First-principles data

tetragonal KRu2S2 (space group I4/mmm, #139); r2SCAN; magnetic moment: 0.00 μB per atom
rhombohedral Li3Ga6N7 (space group R-3m, #166); HSE06; magnetic moment: 0.00 μB per atom
rhombohedral Mo3NiSi4 (space group R3, #146); r2SCAN; magnetic moment: 0.00 μB per atom
monoclinic BaTeS3 (space group P2_1/m, #11); r²SCAN+rVV10; magnetic moment: 0.00 μB per atom
rhombohedral Ga3GeTe2 (space group R3m, #160); r²SCAN+rVV10; magnetic moment: 0.00 μB per atom
orthorhombic SrCuGe (space group Pnma, #62); r2SCAN; magnetic moment: 0.00 μB per atom
triclinic GaAl12 (space group P-1, #2); r2SCAN; magnetic moment: 0.00 μB per atom
monoclinic SrSO4 (space group P2_1/c, #14); HSE06; magnetic moment: 0.00 μB per atom
monoclinic W14Os3Ir15 (space group P2_1/m, #11); r2SCAN; magnetic moment: 0.00 μB per atom
tetragonal HfZr2TiSi6Se2 (space group P4mm, #99); r2SCAN; magnetic moment: 0.00 μB per atom
Pb6Sc7Hf8N12 (space group P-31m); r2SCAN; magnetic moment: 0.00 μB per atom
rhombohedral Ti3Ag2N2 (space group R-3m, #166); r2SCAN; magnetic moment: 0.00 μB per atom
orthorhombic CaTh(PO4)2 (space group Pnma, #62); HSE06; magnetic moment: 0.00 μB per atom
orthorhombic HgS (space group Pnma, #62); rev-vdW-DF2; magnetic moment: 0.00 μB per atom
orthorhombic RhBi3 (space group Pnma, #62); r²SCAN+rVV10; magnetic moment: 0.00 μB per atom
monoclinic GaClF2 (space group C2/m, #12); HSE06+D3; magnetic moment: 0.00 μB per atom
monoclinic KSc4O6 (space group P2_1/m, #11); r2SCAN; magnetic moment: 0.00 μB per atom
hexagonal Hf3Tl2B4 (space group P-6m2, #187); r2SCAN; magnetic moment: 0.00 μB per atom
tetragonal LaAgAlTaO6 (space group P4/nmm, #129); r2SCAN; magnetic moment: 0.00 μB per atom
Rb2ScAl9C2Se12 (space group P-4m2); r2SCAN; magnetic moment: 0.00 μB per atom
hexagonal KPb4(AsO4)3 (space group P6_3, #173); r²SCAN+rVV10; magnetic moment: 0.00 μB per atom
tetragonal ScZr2VN4 (space group I4/mmm, #139); r2SCAN; magnetic moment: 0.00 μB per atom
orthorhombic HgOS (space group Ama2, #40); r²SCAN+rVV10; magnetic moment: 0.00 μB per atom
cubic ordered Rb0.5K0.5Si (space group P23, #195); r2SCAN; magnetic moment: 0.00 μB per atom